First-principles data

## YRhCoP2 in I-4m2, No. 119, at the lattice parameters of CaRhCoP2
HSE06 results
net magnetization: 0.34 Bohr magnetons per atom

## MgZn3SeTe3 in R3m, No. 160
PET-MAD-S 1.6+D3(BJ) (machine-learned potential) results
lowest optical phonon frequency at Γ (imaginary shown as negative): 32.33 cm^-1

## AgZnPO4 in I-4, No. 82
PBEsol+U results
remark: doubtful
harmonic mean of the directional hole effective masses: 4.196 m_0

## Fe3MnB2 in Fmm2
r²SCAN results
lowest optical phonon frequency at Γ (imaginary shown as negative): -111.6 cm^-1